Computed values

chalcopyrite MgSiAs₂ | WC | stiffness matrix element C13: 52.43 GPa | stiffness matrix element C33: 67.29 GPa | stiffness matrix element C44: 40.28 GPa | polycrystalline Poisson's ratio ν (Hill average): 0.312 | isotropic aggregate V_P: 5.237 km/s | transverse sound velocity v_t of the polycrystalline aggregate: 2.739 km/s
ordered Cd₀.₅Mg₀.₅S₀.₇₅Se₀.₂₅ [Cm] | DFT (PBEsol) | crystal density: 3.794 g/cc | mean nearest-neighbor separation: 2.482 Å | lattice constant a: 15.11 Å | unit-cell parameter b: 4.127 Å | c: 7.149 Å | conventional unit-cell parameter β: 118.2 °
ordered Zn₀.₅Hg₀.₅Br₂, 2D slab, +3.6% biaxial strain in its plane | DFT (PBEsol) | ionization potential (IP): 6.95 eV
WSeTe, sheet, +1% biaxial strain in its plane | DFT (PBEsol) (remark: doubtful) | ionization potential (IP): 5.37 eV